Calculated properties

Formula	Symmetry	System	Functional	Remark	Binding energy (positive if they attract) (Ba_Hf(0) + Zr_Hf(0) → Ba_Hf–Zr_Hf(0)) [eV]
monoclinic HfO2	P21/c	Ba on Hf's site next to Zr on Hf's site	HSE	the host may rearrange around Ba_Hf–Zr_Hf(0); the host may rearrange around Ba_Hf(0)	0.04